Simulation summary

Crystal; Space group; Method; Remark; Highest-frequency Γ mode without LO–TO splitting [cm-1]
tetragonal Co1 Hg1 Ni2; P4/mmm; DFT-PBEsol; without LO-TO splitting; 261